Simulation summary

## S migration along the O-Si⁴⁺-O path in amorphous SiO2 (model C, around site 144, Si-O-Si angles 165° and 142°)
PET-MAD (a learned potential) results
defect formation energy relative to the atom in c-Si: 2.43 eV
reaction energy of the hop: -0.573 eV

## O migrating along the Si⁰–Si³⁺–O path at the Si(110)/SiO2 interface under +1.0% strain (model H, entry 52: Si–Si = 2.31 Å, Si–O–Si = 146°)
hybrid DFT (HSE06) results
defect formation energy relative to the atom in c-Si: -1.25 eV
reaction energy of the hop: 5.19 eV

## As diffusion step along Si⁰–Si²⁺–O for entry 8 of Si(111)–SiO2 interface model A (Si–Si separation of 2.41 Å, Si–O–Si angle of 130 degrees)
r2SCAN (CP2K, on a learned potential's structure) results
defect formation energy relative to the atom in c-Si: 1.32 eV
reaction energy of the hop: 1.29 eV

## S hopping along Si⁴⁺-NH(for O)-Si⁴⁺ in amorphous SiO2, model A (across 31: Si-O-Si 142°)
PET-MAD (a learned potential, repeats: 2x2x1) results
defect formation energy relative to the atom in c-Si: 0.931 eV
reaction energy of the hop: 0.113 eV

## Si migration along the O–Ge–O pathway (Ge substituted for Si⁴⁺) at the Si(110)/SiO2 interface (model B, around site 20, Si–O–Si angles of 138° and 142°)
PET-MAD (a learned potential) results
defect formation energy relative to the atom in c-Si: 3.84 eV
reaction energy of the hop: -1.03 eV

## O–Si(IV)–O migration pathway of silicon at the interface between (110) silicon and SiO2 at a strain of -4.0% (model C, around site 4, 129° and 130° Si–O–Si angles)
PET-MAD (a learned potential) results
defect formation energy relative to the atom in c-Si: 4.80 eV
Em: 0.823 eV

## interfacial Be hop in Si(110)/SiO2 (model C, path Si¹⁺-O-Si⁴⁺, across #10, Si-O-Si = 135°)
HSE06 (VASP, on relaxed structures) results
defect formation energy relative to the atom in c-Si: -0.995 eV
Em: 2.32 eV

## Ge hopping along Ge(for Si³⁺)-O-Hf(for Si⁴⁺) at a Si(110)/SiO2 interface, model A (across 1: Si-O-Si 125°) at -0.1% strain
PET-MAD (a learned potential) results
defect formation energy relative to the atom in c-Si: 3.24 eV
reaction energy of the hop: -1.16 eV

## N hopping along Ge(for Si⁰)-Ge(for Si³⁺)-S(for O) at a rough Si(001)/SiO2 interface (entry 19: Si-Si 2.35 Å, Si-O-Si 140°)
hybrid DFT (HSE06) results
defect formation energy relative to the atom in c-Si: -0.22 eV
Em: 2.12 eV

## P hopping along Ge(for Si³⁺)-O-Si⁴⁺ at a Si(001)/SiO2 interface, model B (across 2: Si-O-Si 125°) at -1.2% strain
PET-MAD (a learned potential) results
defect formation energy relative to the atom in c-Si: 3.63 eV
reaction energy of the hop: 0.692 eV

## B hopping along O-Si⁴⁺-O at a Si(001)/SiO2 interface, model B (around 2: Si-O-Si 123° and 135°)
PET-MAD (a learned potential) results
defect formation energy relative to the atom in c-Si: 1.92 eV
reaction energy of the hop: -0.0619 eV

## H migration along O-Si⁴⁺-O at the Si(001)/SiO2 interface (model B, around site 30, Si-O-Si angles 153° and 157°)
hybrid DFT (HSE06) results
defect formation energy relative to the atom in c-Si: 0.428 eV
reaction energy of the hop: -0.0143 eV
Em: 1.20 eV

## Si hopping along O-Ir(for Si⁴⁺)-O at a Si(110)/SiO2 interface, model D (around 29: Si-O-Si 158° and 144°)
PET-MAD (a learned potential) results
defect formation energy relative to the atom in c-Si: -0.363 eV
reaction energy of the hop: 0.231 eV

## Tl hopping along Si²⁺-O-Si³⁺ at a rough Si(001)/SiO2 interface (across 31: Si-O-Si 172°)
PET-MAD (a learned potential) results
defect formation energy relative to the atom in c-Si: 3.32 eV
Em: 1.54 eV

## Ge jump along Si⁰–Si³⁺–O at Si(110)/SiO2 (model H, entry 38, d_Si–Si = 2.33 Å, θ_Si–O–Si = 137°)
PET-MAD (a learned potential) results
defect formation energy relative to the atom in c-Si: 2.84 eV
reaction energy of the hop: 1.49 eV

## N hopping along O-Si⁴⁺-O in amorphous SiO2 with an oxygen vacancy (around 105: Si-O-Si 144° and 167°) at +1.0% strain
PET-MAD (a learned potential) results
defect formation energy relative to the atom in c-Si: 3.91 eV
reaction energy of the hop: -0.850 eV

## Na hopping along Si⁰-Si²⁺-O at a Si(001)/SiO2 interface, model A (entry 15: Si-Si 2.34 Å, Si-O-Si 138°)
PET-MAD (a learned potential) results
defect formation energy relative to the atom in c-Si: 1.36 eV
Em: 0.0640 eV

## Si hopping along O-Si⁴⁺-S(for O) at a Si(001)/SiO2 interface, model A (around 32: Si-O-Si 167° and 165°) at -5.0% strain
hybrid DFT (HSE06) results
defect formation energy relative to the atom in c-Si: 4.63 eV
Em: 0.0416 eV

## Pb migration along Si⁰–Ge–O (Ge replacing Si³⁺) at the Si(001)/SiO2 interface under +3.0% strain (model A, entry 37, Si–Si bond length 2.33 Å, Si–O–Si bond angle 143°)
PET-MAD (a learned potential) results
defect formation energy relative to the atom in c-Si: 2.93 eV
reaction energy of the hop: 0.535 eV

## Si migration along Sn–O–Si⁴⁺ at the Si(001)/SiO2 interface (Sn substituting for Si²⁺, model A, crossing 17, ∠Si–O–Si = 144°)
hybrid DFT (HSE06) results
defect formation energy relative to the atom in c-Si: 1.57 eV
reaction energy of the hop: 1.78 eV

## N hopping along Si⁰-Si³⁺-S(for O) at a rough Si(001)/SiO2 interface (entry 19: Si-Si 2.35 Å, Si-O-Si 140°)
PET-MAD (a learned potential) results
defect formation energy relative to the atom in c-Si: -1.86 eV
Em: 3.17 eV

## P jump along Si⁰–Si³⁺–O at Si(001)/SiO2 with interface roughness (entry 19, d_Si–Si = 2.35 Å, θ_Si–O–Si = 140°)
PET-MAD (a learned potential) results
defect formation energy relative to the atom in c-Si: 2.36 eV
Em: 2.50 eV

## Si hopping along Si⁰-C(for Si²⁺)-O at a Si(001)/SiO2 interface, model B (entry 12: Si-Si 2.34 Å, Si-O-Si 138°) at +4.0% strain
PET-MAD (a learned potential) results
defect formation energy relative to the atom in c-Si: 3.00 eV
reaction energy of the hop: -3.34 eV

## O hopping along Si⁴⁺-SiH2(for O)-Si⁴⁺ in amorphous SiO2, model C (across 20: Si-O-Si 131°)
PET-MAD (a learned potential) results
defect formation energy relative to the atom in c-Si: -4.18 eV
reaction energy of the hop: 1.93 eV